non-crystalline In-Zn oxide of metal composition In:Zn = 2:1, O atom (neighbours Zn at 2.05 Å (which has 5 O), In at 2.09 Å (6 O), Zn at 2.10 Å (5 O), In at 2.13 Å (6 O)), defect-free, quenched sample 1, 1 eV broadening, energy scale calibrated to ZnO's measured peak / r2SCAN with half a core hole (remark: such values missed their lab check; a learned potential made the glass) / rising-edge energy at 0.25 Mb in the O K-edge absorption spectrum: 531.59 eV / center of gravity of the O K-edge absorption from 528 to 548 eV: 538.56 eV / oxygen K-edge absorption peak energy (1st of 4 peaks): 533.5 eV / O K-edge XAS peak position (peak 2 of 4): 536.4 eV / energy of the 3rd of 4 peaks in the O K-edge XAS spectrum: 539.6 eV / photon energy of the 4th of 4 absorption maxima at the oxygen K edge: 541.7 eV
a-In–Ga–Zn–O with cation ratio In:Ga:Zn = 1:4:1, O atom (neighbours Ga at 1.87 Å (which has 4 O), Ga at 2.04 Å (6 O), In at 2.08 Å (5 O)), defect-free, quenched sample 2, 1 eV broadening, energy scale calibrated to ZnO's measured peak / r2SCAN with a full core hole (remark: such values missed their lab check; a learned potential made the glass) / rising-edge energy at 0.25 Mb in the O K-edge absorption spectrum: 531.97 eV / center of gravity of the O K-edge absorption from 528 to 548 eV: 538.49 eV / oxygen K-edge absorption peak energy (1st of 3 peaks): 535.4 eV / O K-edge XAS peak position (peak 2 of 3): 539.0 eV / energy of the 3rd of 3 peaks in the O K-edge XAS spectrum: 543.9 eV
amorphous InGaZnO4 (cooled at 270 K/ps), O atom (neighbours Ga at 1.95 Å (which has 5 O), Zn at 2.02 Å (5 O), Zn at 2.04 Å (4 O), In at 2.25 Å (5 O)), defect-free, quenched sample 5, 1 eV broadening, energy scale calibrated to ZnO's measured peak / r2SCAN with half a core hole (remark: such values missed their lab check; a learned potential made the glass) / rising-edge energy at 0.25 Mb in the O K-edge absorption spectrum: 531.72 eV / center of gravity of the O K-edge absorption from 528 to 548 eV: 538.96 eV / oxygen K-edge absorption peak energy (1st of 3 peaks): 534.1 eV / O K-edge XAS peak position (peak 2 of 3): 538.9 eV / energy of the 3rd of 3 peaks in the O K-edge XAS spectrum: 541.6 eV
non-crystalline Ga-Zn oxide of metal composition Ga:Zn = 5:1, O atom (neighbours Ga at 1.87 Å (which has 4 O), Ga at 1.96 Å (5 O), Ga at 2.00 Å (4 O), Ga at 2.25 Å (5 O); 2.92 Å from the defect) at an O vacancy (charge +2; the missing O was bonded to 3 Ga; nearest metals Ga at 2.3 Å, Ga at 2.3 Å, Ga at 2.9 Å, Ga at 3.0 Å and Zn at 3.3 Å), 1 eV broadening, energy scale calibrated to ZnO's measured peak / r2SCAN with half a core hole (remark: such values missed their lab check; a learned potential made the glass; includes a lasting rearrangement of the glass) / rising-edge energy at 0.25 Mb in the O K-edge absorption spectrum: 532.29 eV / center of gravity of the O K-edge absorption from 528 to 548 eV: 539.37 eV / oxygen K-edge absorption peak energy (1st of 2 peaks): 537.1 eV / O K-edge XAS peak position (peak 2 of 2): 541.2 eV
In2O3 (amorphous), O atom (neighbours In at 2.03 Å (which has 5 O), In at 2.06 Å (6 O), In at 2.12 Å (6 O)), defect-free, quenched sample 6, 1 eV broadening, energy scale calibrated to ZnO's measured peak / r2SCAN with a full core hole (remark: such values missed their lab check; a learned potential made the glass) / rising-edge energy at 0.25 Mb in the O K-edge absorption spectrum: 531.08 eV / center of gravity of the O K-edge absorption from 528 to 548 eV: 538.41 eV / oxygen K-edge absorption peak energy (1st of 5 peaks): 533.1 eV / O K-edge XAS peak position (peak 2 of 5): 535.1 eV / energy of the 3rd of 5 peaks in the O K-edge XAS spectrum: 537.1 eV / photon energy of the 4th of 5 absorption maxima at the oxygen K edge: 539.2 eV
amorphous In-Ga oxide (In:Ga = 1:2), O atom (of a hydroxyl; neighbours In at 2.13 Å (which has 6 O), In at 2.19 Å (5 O), In at 2.30 Å (6 O); H at 1.000 Å; 1.0 Å from the defect) at interstitial H (charge +1; as a hydroxyl; nearest metals Ga at 2.5 Å, In at 2.6 Å, In at 2.6 Å, In at 2.9 Å and In at 2.9 Å), 1 eV broadening, energy scale calibrated to ZnO's measured peak / r2SCAN with half a core hole (remark: such values missed their lab check; a learned potential made the glass; includes a lasting rearrangement of the glass) / rising-edge energy at 0.25 Mb in the O K-edge absorption spectrum: 533.08 eV / center of gravity of the O K-edge absorption from 528 to 548 eV: 540.32 eV / oxygen K-edge absorption peak energy (1st of 3 peaks): 535.0 eV / O K-edge XAS peak position (peak 2 of 3): 540.2 eV / energy of the 3rd of 3 peaks in the O K-edge XAS spectrum: 541.5 eV
non-crystalline In-Zn oxide of metal composition In:Zn = 5:1, O atom (of a hydroxyl; neighbours In at 2.13 Å (which has 6 O), In at 2.29 Å (5 O), In at 2.36 Å (6 O); H at 0.968 Å; 0.97 Å from the defect) at interstitial H (charge +1; as a hydroxyl; nearest metals In at 2.5 Å, In at 2.6 Å, In at 2.7 Å, In at 2.8 Å and In at 3.2 Å), 1 eV broadening, energy scale calibrated to ZnO's measured peak / r2SCAN with half a core hole (remark: such values missed their lab check; a learned potential made the glass) / rising-edge energy at 0.25 Mb in the O K-edge absorption spectrum: 533.09 eV / center of gravity of the O K-edge absorption from 528 to 548 eV: 540.10 eV / oxygen K-edge absorption peak energy (1st of 2 peaks): 535.8 eV / O K-edge XAS peak position (peak 2 of 2): 541.6 eV
a-In–Ga–Zn–O with cation ratio In:Ga:Zn = 1:1:2, O atom (neighbours Zn at 1.96 Å (which has 4 O), Zn at 2.04 Å (4 O), In at 2.15 Å (6 O), In at 2.15 Å (5 O)), defect-free, quenched sample 6, 1 eV broadening, energy scale calibrated to ZnO's measured peak / r2SCAN with half a core hole (remark: such values missed their lab check; a learned potential made the glass) / rising-edge energy at 0.25 Mb in the O K-edge absorption spectrum: 531.36 eV / center of gravity of the O K-edge absorption from 528 to 548 eV: 538.86 eV / oxygen K-edge absorption peak energy (1st of 5 peaks): 532.8 eV / O K-edge XAS peak position (peak 2 of 5): 538.3 eV / energy of the 3rd of 5 peaks in the O K-edge XAS spectrum: 541.2 eV / photon energy of the 4th of 5 absorption maxima at the oxygen K edge: 543.3 eV
amorphous In-Ga-Zn oxide (In:Ga:Zn = 5:1:3), O atom (of a hydroxyl; neighbours In at 2.12 Å (which has 5 O), In at 2.25 Å (6 O), In at 2.44 Å (6 O); H at 1.042 Å; 1.04 Å from the defect) at interstitial H (charge +1; as a hydroxyl; nearest metals In at 2.6 Å, In at 2.6 Å, In at 2.7 Å, In at 2.7 Å and In at 2.8 Å), 1 eV broadening, energy scale calibrated to ZnO's measured peak / r2SCAN with half a core hole (remark: such values missed their lab check; a learned potential made the glass) / rising-edge energy at 0.25 Mb in the O K-edge absorption spectrum: 532.26 eV / center of gravity of the O K-edge absorption from 528 to 548 eV: 540.07 eV / oxygen K-edge absorption peak energy (1st of 3 peaks): 533.6 eV / O K-edge XAS peak position (peak 2 of 3): 537.5 eV / energy of the 3rd of 3 peaks in the O K-edge XAS spectrum: 541.6 eV
Ga2O3 (amorphous), O atom (neighbours Ga at 1.85 Å (which has 4 O), Ga at 1.86 Å (4 O), Ga at 1.92 Å (5 O)), defect-free, quenched sample 5, 1 eV broadening, energy scale calibrated to ZnO's measured peak / r2SCAN with half a core hole (remark: such values missed their lab check; a learned potential made the glass) / rising-edge energy at 0.25 Mb in the O K-edge absorption spectrum: 533.25 eV / center of gravity of the O K-edge absorption from 528 to 548 eV: 539.28 eV / oxygen K-edge absorption peak energy (1st of 2 peaks): 535.3 eV / O K-edge XAS peak position (peak 2 of 2): 538.5 eV
amorphous Ga-Zn oxide (Ga:Zn = 1:1), hydroxyl's O at interstitial H (charge +1) / LAK with a full core hole on r2SCAN geometries (remark: such values missed their lab check; a learned potential made the glass; some sites include a lasting rearrangement of the glass) / mean O K-edge absorption onset over 32 sites (cross-section threshold 0.25 Mb, 1 eV broadening, calibrated to the measured ZnO peak): 533.86 eV / O K-edge XANES onset energy (minimum across 32 sites, 0.25 Mb cross-section criterion, 1 eV broadening, energy scale aligned with the measured ZnO peak): 533.13 eV / max E_onset of the O K edge (32 sites, σ_abs = 0.25 Mb, broadening 1 eV, aligned to exp. ZnO peak): 534.49 eV / standard deviation (1σ) of the O K-edge absorption onset over 32 sites: 0.34 eV / mean O K-edge absorption onset over the 6 sites bonded to 2 Ga (cross-section threshold 0.25 Mb, 1 eV broadening, calibrated to the measured ZnO peak): 534.04 eV / average O K-edge NEXAFS onset energy (12 sites each bonded to 1 Ga and 1 Zn, 0.25 Mb cross-section criterion, 1 eV broadening, aligned using the experimental ZnO peak): 533.81 eV
non-crystalline In-Ga oxide of metal composition In:Ga = 1:5, O atom (neighbours Ga at 1.88 Å (which has 4 O), Ga at 1.90 Å (4 O), Ga at 1.93 Å (4 O); 3.81 Å from the defect) at an O vacancy (charge +2; the missing O was bonded to 3 Ga; nearest metals Ga at 1.7 Å, Ga at 2.1 Å, Ga at 2.2 Å, Ga at 2.5 Å and Ga at 3.3 Å), 1 eV broadening, energy scale calibrated to ZnO's measured peak / LAK with a full core hole on r2SCAN geometries (remark: such values missed their lab check; a learned potential made the glass) / rising-edge energy at 0.25 Mb in the O K-edge absorption spectrum: 532.83 eV / center of gravity of the O K-edge absorption from 528 to 548 eV: 538.52 eV / oxygen K-edge absorption peak energy (1st of 2 peaks): 534.4 eV / O K-edge XAS peak position (peak 2 of 2): 536.9 eV
amorphous In-Ga oxide (In:Ga = 1:1), O atom (of those within 4 Å) whose 1s level changes most at an O vacancy (charge 0) / LAK with a full core hole on r2SCAN geometries (remark: such values missed their lab check; a learned potential made the glass; some sites may ionize in a larger cell; some sites aren't minima in HSE06; some sites include a lasting rearrangement of the glass) / mean O K-edge absorption onset over 32 sites (cross-section threshold 0.25 Mb, 1 eV broadening, calibrated to the measured ZnO peak): 531.65 eV / O K-edge XANES onset energy (minimum across 32 sites, 0.25 Mb cross-section criterion, 1 eV broadening, energy scale aligned with the measured ZnO peak): 530.31 eV / max E_onset of the O K edge (32 sites, σ_abs = 0.25 Mb, broadening 1 eV, aligned to exp. ZnO peak): 533.08 eV / standard deviation (1σ) of the O K-edge absorption onset over 32 sites: 0.63 eV / mean O K-edge absorption onset over the 5 sites bonded to 3 Ga (cross-section threshold 0.25 Mb, 1 eV broadening, calibrated to the measured ZnO peak): 532.70 eV / average O K-edge NEXAFS onset energy (11 sites each bonded to 2 In and 1 Ga, 0.25 Mb cross-section criterion, 1 eV broadening, aligned using the experimental ZnO peak): 531.21 eV
amorphous In-Ga-Zn oxide (In:Ga:Zn = 2:3:1), O atom (neighbours Zn at 1.90 Å (which has 4 O), Ga at 2.06 Å (5 O), In at 2.15 Å (6 O), In at 2.33 Å (6 O)), defect-free, quenched sample 6, rearranged to a lower form, 1 eV broadening, energy scale calibrated to ZnO's measured peak / r2SCAN with half a core hole (remark: such values missed their lab check; a learned potential made the glass) / rising-edge energy at 0.25 Mb in the O K-edge absorption spectrum: 532.00 eV / center of gravity of the O K-edge absorption from 528 to 548 eV: 538.21 eV / oxygen K-edge absorption peak energy (1st of 3 peaks): 534.0 eV / O K-edge XAS peak position (peak 2 of 3): 538.4 eV / energy of the 3rd of 3 peaks in the O K-edge XAS spectrum: 542.8 eV
amorphous In-Ga-Zn oxide (In:Ga:Zn = 1:3:2), random O atom, defect-free / r2SCAN with a full core hole (remark: such values missed their lab check; a learned potential made the glass) / mean O K-edge absorption onset over 64 sites (cross-section threshold 0.25 Mb, 1 eV broadening, calibrated to the measured ZnO peak): 532.41 eV / O K-edge XANES onset energy (minimum across 64 sites, 0.25 Mb cross-section criterion, 1 eV broadening, energy scale aligned with the measured ZnO peak): 531.23 eV / max E_onset of the O K edge (64 sites, σ_abs = 0.25 Mb, broadening 1 eV, aligned to exp. ZnO peak): 533.34 eV / standard deviation (1σ) of the O K-edge absorption onset over 64 sites: 0.46 eV / average O K-edge NEXAFS onset energy (17 sites each bonded to 2 Ga and 1 Zn, 0.25 Mb cross-section criterion, 1 eV broadening, aligned using the experimental ZnO peak): 532.66 eV / mean O K-edge absorption onset over the 7 sites bonded to 3 Ga (cross-section threshold 0.25 Mb, 1 eV broadening, calibrated to the measured ZnO peak): 532.95 eV
non-crystalline Ga-Zn oxide of metal composition Ga:Zn = 2:1, O atom (neighbours Ga at 1.93 Å (which has 4 O), Ga at 2.01 Å (4 O), Zn at 2.10 Å (4 O), Zn at 2.12 Å (4 O); 2.54 Å from the defect) at an O vacancy (charge +2; the missing O was bonded to 2 Ga and 1 Zn; nearest metals Ga at 2.0 Å, Ga at 2.4 Å, Zn at 2.9 Å, Ga at 3.0 Å and Zn at 3.7 Å), 1 eV broadening, energy scale calibrated to ZnO's measured peak / r2SCAN with half a core hole (remark: such values missed their lab check; a learned potential made the glass; includes a lasting rearrangement of the glass) / rising-edge energy at 0.25 Mb in the O K-edge absorption spectrum: 532.76 eV / center of gravity of the O K-edge absorption from 528 to 548 eV: 538.62 eV / oxygen K-edge absorption peak energy (1st of 3 peaks): 534.4 eV / O K-edge XAS peak position (peak 2 of 3): 537.0 eV / energy of the 3rd of 3 peaks in the O K-edge XAS spectrum: 543.2 eV
a-In–Ga–Zn–O with cation ratio In:Ga:Zn = 2:2:1, O atom (neighbours Ga at 1.82 Å (which has 4 O), Ga at 2.06 Å (5 O), Zn at 2.06 Å (4 O), In at 2.25 Å (6 O)), defect-free, quenched sample 7, 1 eV broadening, energy scale calibrated to ZnO's measured peak / r2SCAN with half a core hole (remark: such values missed their lab check; a learned potential made the glass) / rising-edge energy at 0.25 Mb in the O K-edge absorption spectrum: 532.40 eV / center of gravity of the O K-edge absorption from 528 to 548 eV: 539.28 eV / oxygen K-edge absorption peak energy (1st of 4 peaks): 534.8 eV / O K-edge XAS peak position (peak 2 of 4): 539.2 eV / energy of the 3rd of 4 peaks in the O K-edge XAS spectrum: 541.6 eV / photon energy of the 4th of 4 absorption maxima at the oxygen K edge: 545.2 eV
a-In–Ga–Zn–O with cation ratio In:Ga:Zn = 3:2:1, O atom (neighbours In at 2.13 Å (which has 5 O), In at 2.16 Å (6 O), In at 2.21 Å (6 O), In at 2.35 Å (5 O)), defect-free, quenched sample 4, 1 eV broadening, energy scale calibrated to ZnO's measured peak / r2SCAN with a full core hole (remark: such values missed their lab check; a learned potential made the glass) / rising-edge energy at 0.25 Mb in the O K-edge absorption spectrum: 531.58 eV / center of gravity of the O K-edge absorption from 528 to 548 eV: 538.17 eV / oxygen K-edge absorption peak energy (1st of 3 peaks): 533.1 eV / O K-edge XAS peak position (peak 2 of 3): 536.4 eV / energy of the 3rd of 3 peaks in the O K-edge XAS spectrum: 538.5 eV
non-crystalline In-Zn oxide of metal composition In:Zn = 1:3, O atom (neighbours Zn at 1.90 Å (which has 4 O), In at 2.10 Å (5 O), In at 2.12 Å (6 O)), defect-free, quenched sample 5, 1 eV broadening, energy scale calibrated to ZnO's measured peak / r2SCAN with a full core hole (remark: such values missed their lab check; a learned potential made the glass) / rising-edge energy at 0.25 Mb in the O K-edge absorption spectrum: 531.45 eV / center of gravity of the O K-edge absorption from 528 to 548 eV: 538.52 eV / oxygen K-edge absorption peak energy (1st of 3 peaks): 533.9 eV / O K-edge XAS peak position (peak 2 of 3): 538.8 eV / energy of the 3rd of 3 peaks in the O K-edge XAS spectrum: 545.0 eV